{"formula": "H14SiC4N2F6", "sg": "P-1", "xc": "r2SCAN and r2SCAN+rVV10", "high-frequency dielectric constant ε∞": 2.15, "ionic contribution to the dielectric constant": 1.86, "refractive index n": 1.47, "birefringence Δn": 0.025, "reflectance R (hν < Eg)": 0.036, "electronic polarisability [Å³ per formula unit]": 14.0}
{"formula": "Na3Co(CO3)(PO4)", "sg": "P21", "xc": "r2SCAN+U and HSE06", "11 component of the elastic stiffness tensor in Voigt notation [GPa]": 112, "12 component of the elastic stiffness tensor in Voigt notation [GPa]": 28.4, "13 component of the elastic stiffness tensor in Voigt notation [GPa]": 50.9, "22 component of the elastic stiffness tensor in Voigt notation [GPa]": 119, "23 component of the elastic stiffness tensor in Voigt notation [GPa]": 60.0, "33 component of the elastic stiffness tensor in Voigt notation [GPa]": 154}